Simulation summary

Within hybrid DFT (HSE06), the (11-20) surface of HfWN [P3m1] (4.7 Å film) (remark: doubtful: it includes the strain energy of another functional's geometry) is found to have a surface energy of 2.36 J/m2.
ZrTiN2H2 [P4mm] was studied in DFT (PBEsol), where its energy of mixing from ZrNH and TiNH in the P4/nmm structure equals 26.74 meV/atom.
Within hybrid DFT (HSE06), TaNbMo2C2 [P3m1] is found to have a density of states within about 0.4 eV of the Fermi level of 0.310 states/eV per atom.
CsLiTeBr4Cl2 [C2] was studied in hybrid DFT (HSE06), where its volume equals 37.6 Å³/atom.
ullmannite-type IrSbSe [P213] was studied in revTPSS (remark: doubtful: it includes the strain energy of another functional's geometry), where its energy of formation equals -0.44 eV/atom.
Within DFT (PBEsol), the (010) surface of Pd2In [Pnma] (8.4 Å film) is found to have a density of states within about 0.2 eV of the Fermi level of 0.440 states/eV per atom.
Within N12-SX, ordered Cd0.5Zn0.5S(110) [Pmn21] (thickness t = 3.4 Å) is found to have an electron affinity of 2.92 eV.
The (11-20) surface of BaPdAs [P-6m2] (4.3 Å film) was studied in DFT (r2SCAN), where its work function equals 3.47 eV.